Sr-122 (SrFe2As2) in #139, (101) slab, top layer As, then Fe / r2SCAN / E_vac − E_F 4.59 eV
Nb2Si (100) surface in #62, top layer Nb, then 2 Si / r2SCAN / E_vac − E_F 3.56 eV
omeiite (OsAs2) in #58, (101) slab, top layer As, then Os / r2SCAN / E_vac − E_F 4.98 eV
Sr2Bi in I4/mmm, (101) surface, ending in half a plane of Sr over Sr and Bi / r2SCAN+rVV10 / E_vac − E_F 2.39 eV
Os4NdP12 skutterudite (100) surface, top layer 4 P, then 4 Os / r2SCAN / E_vac − E_F 4.91 eV
Fe5B6 (001) surface in #65, top layer Fe2B4, then Fe3B2 / r2SCAN / E_vac − E_F 4.89 eV
L12 zirconium trialuminide (110) surface, top layer 2 Al, then ZrAl / r2SCAN / E_vac − E_F 4.10 eV; vs measured: ZrAl3 (phase not stated): work function 3.31 eV (1400 K, approximate)
kravtsovite (Ag2PdS), (100) slab, top layer Ag, then PdS / r2SCAN / E_vac − E_F 3.50 eV